With time-dependent LDA, we obtain for VRhSi (space group Pnma) a main peak position of the TDDFT energy-loss function of 22.5 eV.
With DFT-r2SCAN, we obtain for rhombohedral Cu2BrCl (space group R-3m, No. 166) (remark: without LO-TO splitting) a highest phonon wavenumber at q = 0 (without LO–TO splitting) of 186 cm^-1.
With DFT-r2SCAN, we obtain for monoclinic GePN3 (space group Cc, No. 9) a theoretical Eg^dir of 4.36 eV.
Calculations on tetragonal ThRhAu (space group P4/nmm, No. 129) with DFT-PBEsol yield an electron-phonon resistivity at 300 K along the direction of highest conductivity of 16.55 uOhm cm, a resistivity anisotropy ρ_max/ρ_min of 1.59, an electron-phonon resistivity at 77 K in the Ziman approximation of 3.77 uOhm cm, a phonon-limited temperature coefficient of resistivity α (300 K) of 0.35 % per K, a Drude scattering time τ at 300 K of 17.7 fs and a DFT-PBEsol intraband plasma frequency of 3.83 eV.